Within HSE06@PBE, BC2N (P2221) is found to have a calculated smallest direct gap of 3.357 eV. Within RPBE, TiPtSi (F4̄3m) (+1% strain along [001], no Poisson relaxation) is found to have a calculated smallest direct gap of 1.708 eV. K₆NBr₃ (Fm3̄m) was studied in r²SCANh, where its calculated smallest direct gap equals 0.501 eV. Within HSE06@PBE, gallium(III) sulfide (Imm2) is found to have a calculated smallest direct gap of 2.820 eV. In the lab, Ga2S3 (α, monoclinic, Cc) shows an optical gap of 3.44 eV. Within DFT (PBE), TeMoO6 (P4/mbm) is found to have a calculated smallest direct gap of 0.411 eV. ordered Ge₀.₁₂₅Si₀.₈₇₅ (Amm2) (+1% strain along [001], no Poisson relaxation) was studied in r2SCAN meta-GGA, where its calculated smallest direct gap equals 0.894 eV. Within DFT (PBE), a freestanding sheet of phosphorus is found to have a calculated smallest direct gap of 0.919 eV. Within HSE06@PBE, ordered BeTe₀.₅Se₀.₅ (P4̄m2) is found to have a calculated smallest direct gap of 2.612 eV. Within RPBE, ordered Sc₀.₅Al₀.₅N (R3̄m) is found to have a calculated smallest direct gap of 1.586 eV. Within GW (G₀W₀@PBE), ordered Sc₀.₇₅Ga₀.₂₅N (P4/mmm) is found to have a calculated smallest direct gap of 1.204 eV. PbI2 (Cmce) was studied in PBE0@PBE, where its calculated smallest direct gap equals 3.611 eV. As measured, PbI2 (hexagonal, P-3m1) has a band gap of 2.3 eV (300 K, direct). Within DFT (PBEsol), Tl₂Ga₂SeTe₃ (Fmm2) (ε_[100] = -1.5%, uniaxial) is found to have a calculated smallest direct gap of 0.150 eV.